DFT results

P substituting for N (site 2 of 3) in Hf3Zr4N7 in R3 (1 in 14) was studied in GGA-PBEsol, where its substitutional energy equals 3.27 eV.
A niobium-on-yttrium substitution in AlB2-type yttrium diboride in P6/mmm (1 in 18) was studied in GGA-PBEsol, where its substitutional energy equals -0.74 eV.
Within r²SCAN+rVV10, a sulfur-on-selenium substitution in α-germanium(II) selenide in Pnma (1 in 16) is found to have a substitutional energy of -0.22 eV.
An yttrium-on-lanthanum substitution (12-fold site) in Sn2LaMg in I-42m (1 in 8) was studied in SevenNet-l3i5 (machine-learned potential), where its substitutional energy equals 0.25 eV.
Within r²SCAN, a magnesium-on-indium substitution in InNb2Hf2 in I4/mmm (1 in 5) is found to have a substitutional energy of 0.71 eV.
A silicon-on-arsenic substitution in Pd7MgAs2Te2 in I4/mmm (1 in 4) was studied in MACE-MPA-0 (machine-learned potential), where its substitutional energy equals 0.01 eV.
Within PET-OMat-S (machine-learned potential), B substituting for Ga (next to 3 P and 1 Sb) in Ga2Al2P3Sb in Pm (1 in 8) is found to have a substitutional energy of 1.26 eV.
In substituting for Zn in Au2ZnAt4 in P-42m (1 in 4) was studied in HSE06, where its substitutional energy equals 0.87 eV.
Within GGA-PBEsol, Pb substituting for Sn (site 1 of 2) in Sn2GeSi11 in Cm (1 in 6) is found to have a substitutional energy of 0.84 eV.
Within r²SCAN+D3(BJ)-ATM, a tellurium-on-phosphorus substitution (site 2 of 6) in Ga2B2P3Sb in P1 (1 in 12) (remark: doubtful: it includes the strain energy of another functional's geometry) is found to have a substitutional energy of 2.03 eV.
A silicon-on-antimony substitution (site 5 of 6) in GaInSb2 in Pm (1 in 12) was studied in r²SCAN, where its substitutional energy equals 0.96 eV.
Sb substituting for Bi in Cs4Au2AsBi in Amm2 (1 in 4) was studied in r²SCAN, where its substitutional energy equals -0.36 eV.
A gallium-on-tin substitution in SnPdScLi in F-43m (1 in 8) was studied in GGA-PBEsol, where its substitutional energy equals 0.56 eV.
A lead-on-indium substitution (site 2 of 4) in Ga3In4P3Sb4 in P1 (1 in 8) was studied in r²SCAN (remark: doubtful), where its substitutional energy equals 1.14 eV.
Within BEEF-vdW, a cadmium-on-zinc substitution in ZnRh4Ge2 in P4/mmm (1 in 4) (remark: doubtful: it includes the strain energy of another functional's geometry) is found to have a substitutional energy of 1.51 eV.
An iridium-on-rhodium substitution in Cu4RhNb in F-43m (1 in 4) was studied in OFR2, where its substitutional energy equals -0.07 eV.
A zirconium-on-scandium substitution in Rh6IrSc in Fm-3m (1 in 4) was studied in optB88-vdW (remark: doubtful: it includes the strain energy of another functional's geometry), where its substitutional energy equals 0.13 eV.
A platinum-on-ruthenium substitution in RuVNb4 in P4/mmm (1 in 4) was studied in HSE06, where its substitutional energy equals 0.08 eV.
A germanium-on-antimony substitution in BiSbAs2 in R3m (1 in 7) was studied in r²SCAN (remark: doubtful: it includes the strain energy of another functional's geometry), where its substitutional energy equals 0.17 eV.
Ga substituting for B in SrB2PtO6 in R-3 (1 in 8) was studied in GGA-PBEsol, where its substitutional energy equals 2.51 eV.
Nb substituting for Ta (site 1 of 3) in TaMoC2 in P3 (1 in 9) was studied in PET-MAD-S 1.6 (machine-learned potential), where its substitutional energy equals 0.12 eV.
A selenium-on-fluorine substitution in a sheet of uranium difluoride dioxide (UO2F2) (1 in 14) was studied in BEEF-vdW (remark: doubtful: it includes the strain energy of another functional's geometry), where its substitutional energy equals 5.73 eV.
Cs substituting for K in rhombohedral KNbO3 in R3m (1 in 9) was studied in GGA-PBEsol, where its substitutional energy equals 1.13 eV.
Within GGA-PBEsol, a selenium-on-oxygen substitution (site 2 of 3) in germanium oxide (GeO2) in Ama2 (1 in 24) is found to have a substitutional energy of 2.56 eV.
Within r²SCAN, a silicon-on-arsenic substitution in Cr3Sr2As2O2 in C2 (1 in 8) (remark: doubtful: it includes the strain energy of another functional's geometry) is found to have a substitutional energy of 1.54 eV.
An yttrium-on-zinc substitution (site 4 of 5) in Zn5CdO6 in Pm (1 in 10) was studied in r²SCAN-L (remark: doubtful: it includes the strain energy of another functional's geometry), where its substitutional energy equals -3.51 eV.
An aluminum-on-zinc substitution (site 2 of 4) in Zn4Cd2STe5 in P1 (1 in 8) was studied in r²SCAN (remark: doubtful: it includes the strain energy of another functional's geometry), where its substitutional energy equals 1.27 eV.
Na substituting for Ca in Ba2CaTaO6 in C2/m (1 in 4) was studied in GGA-PBEsol, where its substitutional energy equals 5.07 eV.
An indium-on-thallium substitution in NbTlBa2O6 in I4/m (1 in 4) was studied in HSE06, where its substitutional energy equals -2.84 eV.
Within PET-OMat-S (machine-learned potential), a ruthenium-on-titanium substitution in rock salt titanium(IV) carbide in Fm-3m (1 in 16) is found to have a substitutional energy of 2.96 eV.
Within TM, a lithium-on-calcium substitution (6-fold site) in Ir3Ca5O12 in P-62m (1 in 10) (remark: doubtful: it includes the strain energy of another functional's geometry) is found to have a substitutional energy of 3.93 eV.
Within r²SCAN, Ti substituting for Sc (8-fold site) in Sc5Si3 in P63/mcm (1 in 30) is found to have a substitutional energy of 0.33 eV.